Q: What does r2SCAN+rVV10 shifted to the HSE06 gap give for Ce2MnSe6Tl2 (space group C2/m)?
A: The refractive index at long wavelengths is 3.03, the electronic permittivity is 9.16, the refractive index at 589 nm is 2.95, the birefringence at long wavelengths is 0.195, the birefringence at 589 nm is 0.506 and the onset of direct absorption at 1 per μm is 1.25 eV.

Task: estimate the r2SCAN+rVV10 shifted to the HSE06 gap result for S5SnSr4 (space group I4).
Answer: refractive index at long wavelengths 2.36, electronic permittivity 5.55, refractive index at 589 nm 2.55, birefringence at long wavelengths 0.073, birefringence at 589 nm 0.212 and Abbe number 6.4

Q: What does r2SCAN+rVV10 shifted to the HSE06 gap give for GaS9Y5 (space group P-1)?
A: The refractive index at long wavelengths is 2.32, the electronic permittivity is 5.38, the refractive index at 589 nm is 2.45, the birefringence at long wavelengths is 0.039, the birefringence at 589 nm is 0.045 and the Abbe number is 13.

Task: estimate the r2SCAN+rVV10 shifted to the HSE06 gap result for AmBr6Na3 (space group R3).
Answer: refractive index at long wavelengths 1.72, electronic permittivity 2.97, refractive index at 589 nm 1.76, birefringence at long wavelengths 0.011, birefringence at 589 nm 0.017 and onset of direct absorption at 1 per μm 2.59 eV

Q: What does r2SCAN shifted to the HSE06 gap give for Na2ScF5 (space group Cmcm)?
A: The refractive index at long wavelengths is 1.36, the electronic permittivity is 1.85, the refractive index at 589 nm is 1.37, the birefringence at long wavelengths is 0.034, the birefringence at 589 nm is 0.035 and the Abbe number is 78.

Task: estimate the r2SCAN shifted to the HSE06 gap result for BKO14S4 (space group Cc).
Answer: refractive index at long wavelengths 1.53, electronic permittivity 2.34, refractive index at 589 nm 1.54, birefringence at long wavelengths 0.014, birefringence at 589 nm 0.015 and Abbe number 80

Task: estimate the r2SCAN+rVV10 shifted to the HSE06 gap result for Cl3Fr2K5O2 (space group I4/mmm).
Answer: refractive index at long wavelengths 1.66, electronic permittivity 2.77, refractive index at 589 nm 1.73, birefringence at long wavelengths 0.114, birefringence at 589 nm 0.195 and onset of direct absorption at 1 per μm 2.30 eV

Q: What does r2SCAN+rVV10 shifted to the HSE06 gap give for KCrS3 (space group Immm)?
A: The refractive index at long wavelengths is 2.54, the electronic permittivity is 6.45, the refractive index at 589 nm is 3.01, the birefringence at long wavelengths is 0.536, the birefringence at 589 nm is 0.996 and the onset of direct absorption at 1 per μm is 2.31 eV.

Q: What does r2SCAN shifted to the HSE06 gap give for Tb2SiO4Se (space group Pbcm)?
A: The refractive index at long wavelengths is 2.17, the electronic permittivity is 4.70, the refractive index at 589 nm is 2.24, the birefringence at long wavelengths is 0.035, the birefringence at 589 nm is 0.038 and the Abbe number is 21.

Task: estimate the r2SCAN+rVV10 shifted to the HSE06 gap result for Al2O12Si4 (space group P-1).
Answer: refractive index at long wavelengths 1.53, electronic permittivity 2.35, refractive index at 589 nm 1.54, birefringence at long wavelengths 0.049, birefringence at 589 nm 0.051 and Abbe number 95

Task: estimate the r2SCAN+U+rVV10 shifted to the HSE06 gap result for Br8Cd3Mn (space group R-3m).
Answer: refractive index at long wavelengths 1.98, electronic permittivity 3.92, refractive index at 589 nm 2.03, birefringence at long wavelengths 0.037, birefringence at 589 nm 0.041 and Abbe number 27

Task: estimate the r2SCAN+rVV10 shifted to the HSE06 gap result for C12H10Cl2N2 (space group P-1).
Answer: refractive index at long wavelengths 1.86, electronic permittivity 3.46, refractive index at 589 nm 1.93, birefringence at long wavelengths 0.559, birefringence at 589 nm 0.667 and Abbe number 16

Q: What does r2SCAN+rVV10 shifted to the HSE06 gap give for CsCu2BrCl2 (space group P21/m)?
A: The refractive index at long wavelengths is 1.86, the electronic permittivity is 3.46, the refractive index at 589 nm is 1.90, the birefringence at long wavelengths is 0.041, the birefringence at 589 nm is 0.042 and the Abbe number is 30.

Q: What does r2SCAN shifted to the HSE06 gap give for Li3Mg2NbO6 (space group Fddd)?
A: The refractive index at long wavelengths is 1.91, the electronic permittivity is 3.64, the refractive index at 589 nm is 1.94, the birefringence at long wavelengths is 0.020, the birefringence at 589 nm is 0.020 and the Abbe number is 35.

Q: What does r2SCAN+rVV10 shifted to the HSE06 gap give for Po4Ra3Sr (space group Cmmm)?
A: The refractive index at long wavelengths is 2.47, the electronic permittivity is 6.09, the refractive index at 589 nm is 2.79, the birefringence at long wavelengths is 0.004, the birefringence at 589 nm is 0.010 and the onset of direct absorption at 1 per μm is 2.33 eV.

Q: What does r2SCAN+rVV10 shifted to the HSE06 gap give for Cl2Cs4O (space group C2/m)?
A: The refractive index at long wavelengths is 1.72, the electronic permittivity is 2.97, the refractive index at 589 nm is 1.76, the birefringence at long wavelengths is 0.016, the birefringence at 589 nm is 0.017 and the Abbe number is 28.

Q: What does r2SCAN shifted to the HSE06 gap give for H8K8Pd3 (space group C2/m)?
A: The refractive index at long wavelengths is 2.11, the electronic permittivity is 4.46, the refractive index at 589 nm is 2.51, the birefringence at long wavelengths is 0.179, the birefringence at 589 nm is 0.324 and the onset of direct absorption at 1 per μm is 1.54 eV.

Q: What does r2SCAN+rVV10 shifted to the HSE06 gap give for Cl5LiPu (space group C2/c)?
A: The refractive index at long wavelengths is 1.80, the electronic permittivity is 3.23, the refractive index at 589 nm is 1.86, the birefringence at long wavelengths is 0.068, the birefringence at 589 nm is 0.082 and the onset of direct absorption at 1 per μm is 2.70 eV.

Task: estimate the r2SCAN shifted to the HSE06 gap result for pyrite-type manganese diselenide (space group Pa-3).
Answer: refractive index at long wavelengths 3.04, electronic permittivity 9.22, refractive index at 589 nm 3.75, onset of direct absorption at 1 per μm 1.87 eV, theoretical onset above band gap 0.26 eV and onset of direct absorption at 10 per μm 2.00 eV

Task: estimate the r2SCAN shifted to the HSE06 gap result for B2BaC2 (space group I4/mcm).
Answer: refractive index at long wavelengths 3.27, electronic permittivity 10.7, refractive index at 589 nm 1.98, birefringence at long wavelengths 0.899, birefringence at 589 nm 0.462 and onset of direct absorption at 1 per μm 1.44 eV

Q: What does r2SCAN+rVV10 shifted to the HSE06 gap give for Ag2BaSSe3Si (space group Cm)?
A: The refractive index at long wavelengths is 2.51, the electronic permittivity is 6.29, the refractive index at 589 nm is 2.69, the birefringence at long wavelengths is 0.195, the birefringence at 589 nm is 0.240 and the onset of direct absorption at 1 per μm is 2.67 eV.

Q: What does r2SCAN shifted to the HSE06 gap give for FrO6PuSb (space group C2/m)?
A: The refractive index at long wavelengths is 2.08, the electronic permittivity is 4.31, the refractive index at 589 nm is 2.23, the birefringence at long wavelengths is 0.072, the birefringence at 589 nm is 0.175 and the onset of direct absorption at 1 per μm is 2.25 eV.

Task: estimate the r2SCAN shifted to the HSE06 gap result for O6Ra3Sn2Sr (space group P-3m1).
Answer: refractive index at long wavelengths 2.10, electronic permittivity 4.40, refractive index at 589 nm 2.22, birefringence at long wavelengths 0.066, birefringence at 589 nm 0.150 and Abbe number 8.6

Task: estimate the r2SCAN+U shifted to the HSE06 gap result for B2Ba2FeO6 (space group P-1).
Answer: refractive index at long wavelengths 1.84, electronic permittivity 3.37, refractive index at 589 nm 1.86, birefringence at long wavelengths 0.081, birefringence at 589 nm 0.086 and Abbe number 49

Q: What does r2SCAN+U shifted to the HSE06 gap give for CFeKO7P (space group P21)?
A: The refractive index at long wavelengths is 1.86, the electronic permittivity is 3.47, the refractive index at 589 nm is 2.02, the birefringence at long wavelengths is 0.502, the birefringence at 589 nm is 1.088 and the onset of direct absorption at 1 per μm is 1.39 eV.

Task: estimate the r2SCAN+rVV10 shifted to the HSE06 gap result for C13H16N4O5 (space group Cc).
Answer: refractive index at long wavelengths 1.77, electronic permittivity 3.12, refractive index at 589 nm 1.81, birefringence at long wavelengths 0.319, birefringence at 589 nm 0.362 and Abbe number 23

Task: estimate the r2SCAN+rVV10 shifted to the HSE06 gap result for C2H5ClN6PbS (space group P21/c).
Answer: refractive index at long wavelengths 1.97, electronic permittivity 3.88, refractive index at 589 nm 2.03, birefringence at long wavelengths 0.112, birefringence at 589 nm 0.111 and Abbe number 21

Task: estimate the r2SCAN shifted to the HSE06 gap result for half-Heusler AsIrTi.
Answer: refractive index at long wavelengths 3.94, electronic permittivity 15.5, refractive index at 589 nm 4.73, onset of direct absorption at 1 per μm 1.60 eV, theoretical onset above band gap 0.05 eV and onset of direct absorption at 10 per μm 2.47 eV

Q: What does r2SCAN+rVV10 shifted to the HSE06 gap give for RbAgZnCl4 (space group P21/m)?
A: The refractive index at long wavelengths is 1.74, the electronic permittivity is 3.04, the refractive index at 589 nm is 1.77, the birefringence at long wavelengths is 0.036, the birefringence at 589 nm is 0.038 and the Abbe number is 43.

Task: estimate the r2SCAN shifted to the HSE06 gap result for CmOCl (space group P4/nmm).
Answer: refractive index at long wavelengths 2.03, electronic permittivity 4.13, refractive index at 589 nm 2.06, birefringence at long wavelengths 0.035, birefringence at 589 nm 0.037 and Abbe number 46

Task: estimate the r2SCAN shifted to the HSE06 gap+SOC result for Br4I2U (space group P-1).
Answer: refractive index at long wavelengths 2.33, electronic permittivity 5.44, refractive index at 589 nm 2.74, birefringence at long wavelengths 0.310, birefringence at 589 nm 0.144 and onset of direct absorption at 1 per μm 1.57 eV

Task: estimate the r2SCAN+U shifted to the HSE06 gap result for NiMoO4 (nickel molybdate) (space group P21/c).
Answer: refractive index at long wavelengths 2.12, electronic permittivity 4.48, refractive index at 589 nm 2.18, birefringence at long wavelengths 0.051, birefringence at 589 nm 0.056 and Abbe number 24